compound & system & functional & remark & result \\
\hline
Si-Si bond-breaking attack of HF$_{2}$⁻(aq) on the Si(SiH$_{3}$)(OH)F-SiH$_{3}$ cluster model of silicon & 1 M etchant, 3 more waters treated explicitly, associative channel & ωB97M-V/SMD//B3LYP-D4 & this method missed its lab check & Gibbs energy of activation at 25 °C taken as the largest increase from the reactants or any preceding minimum 51.5 kJ mol⁻¹; log₁₀(k$_{TST}$/s⁻¹) per bond (25 °C, [etchant] = 1 M) 3.8; log_10 of the per-bond second-order Eyring rate constant (M⁻¹ s⁻¹) at 25 °C in the dilute limit 3.8 \\
aqueous cleavage of the Si-F bond of Si(OH)3-F by water (helped by F⁻) & 1 M etchant, 3 more waters treated explicitly, associative channel & ωB97M-V/SMD//B3LYP-D4 & this method missed its lab check & Gibbs energy of activation at 25 °C taken as the largest increase from the reactants or any preceding minimum 54.8 kJ mol⁻¹; log₁₀(k$_{TST}$/s⁻¹) per bond (25 °C, [etchant] = 1 M) 3.2; log_10 of the per-bond second-order Eyring rate constant (M⁻¹ s⁻¹) at 25 °C in the dilute limit 3.2 \\
aqueous cleavage of the Si-Si bond of SiH(OSiH3)2-SiH3 (a cluster model of silicon's native oxide) by F⁻ & 1 M etchant, 3 more waters treated explicitly, associative channel & ωB97M-V/C-PCM//B3LYP-D4 & this method missed its lab check; B3LYP-D4 and ωB97M-V disagree, so the saddle may be misplaced & Gibbs energy of activation at 25 °C taken as the largest increase from the reactants or any preceding minimum 44.5 kJ mol⁻¹; log₁₀(k$_{TST}$/s⁻¹) per bond (25 °C, [etchant] = 1 M) 5.0 \\
Si(GeH$_{3}$)$_{2}$(SiH$_{3}$)-H + H2O (aqueous Si-H cleavage, SiGe cluster model) & +3 explicit H2O, pure H2O, associative & LC-ωPBE-D3(BJ)/SMD//B3LYP-D4 & this method missed its lab check & Gibbs energy of activation at 25 °C taken as the largest increase from the reactants or any preceding minimum 143.8 kJ mol⁻¹; lg(k/s⁻¹) per bond from Eyring theory in pure H2O at 25 °C -12.4 \\